Simulation summary

trigonal In$_{2}$GaAl$_{3}$P$_{6}$ in P3m1 | PET-OMat-S (machine-learned potential) | lowest Γ-point phonon frequency excluding acoustic modes (imaginary reported as negative): 41.53 cm^-1 | mean κ$_{lat}$ (T = 300 K): 28.20 W m⁻¹ K⁻¹ | κ$_{ph}$(300 K) perpendicular to the c axis: 35.30 W m⁻¹ K⁻¹ | c-axis component of the lattice thermal conductivity tensor at 300 K: 13.99 W m⁻¹ K⁻¹ | directionally averaged lattice thermal conductivity at 300 K without isotope scattering: 28.46 W m⁻¹ K⁻¹
monoclinic HfSnSe$_{2}$Te$_{2}$ in C2/m | r²SCAN+D3(BJ) (remark: doubtful: it relaxed to a cell whose proportions differ from the given one's by over 8%) | DOS near E$_{F}$ (about ±0.2 eV): 0.303 states/eV per atom | shear modulus (VRH average): 12.79 GPa | VRH-averaged elastic modulus E: 32.85 GPa | Poisson's ratio (Voigt–Reuss–Hill average): 0.284 | polycrystalline P-wave velocity: 2.535 km s⁻¹ | transverse sound velocity v$_{t}$ of the polycrystalline aggregate: 1.391 km s⁻¹
rhombohedral LaNi$_{2}$In in R$\bar{3}$m | DFT (PBEsol) | bulk modulus: 80 GPa
rhombohedral GeSb$_{2}$S$_{4}$ in R$\bar{3}$m, -2% biaxial strain parallel to (0001) | r²SCAN+rVV10 (remark: without LO-TO splitting) | maximum zone-center phonon frequency (no LO-TO splitting): 308 cm^-1